{"formula": "V_O–2H complex near the interface of a-HfO2 on a-InGa3Zn2O8", "case": "z = 5.8 Å into amorphous HfO2, with z = 0 at interface 1", "xc": "HSE06", "remark": "one site in one model; a metastable level; the passivant doesn't stay bonded at the defect; this method missed its lab check", "transition level above valence band of amorphous InGa3Zn2O8 (+3/+2) [eV]": 1.54}
{"formula": "an O vacancy with added 2 H near the interface of amorphous Al2O3 on amorphous InGa3Zn2O8", "case": "1.1 Å into the amorphous InGa3Zn2O8 from interface 1", "xc": "HISS", "remark": "one site in one model; one charge is only metastable; the glass itself may hold the carrier; includes a wider rearrangement of the stack; the same calculation in HSE06 missed its lab check", "transition level above valence band of amorphous InGa3Zn2O8 (+2/0) [eV]": 4.21}